Computed values

| Formula | Space group | System | Theory | Substitution energy E_sub [eV] |
|---|---|---|---|---|
| Ni5Si3 | P63/mcm | Fe substituting for Ni (8-fold site), 1 in 20 | DFT-HSE06 | 1.7 |